We ran DFT-r2SCAN on MnRu [Pm-3m] and found that its small-sphere absorption in water over the 400–700 nm range is 10 μm²/μm³ and its small-sphere absorption in water over the 700–1350 nm range is 4.3 μm²/μm³.

We ran DFT-r2SCAN on Lu3Pd5 [Cmcm] and found that its small-sphere absorption in water over the 400–700 nm range is 19 μm²/μm³ and its small-sphere absorption in water over the 700–1350 nm range is 6.0 μm²/μm³.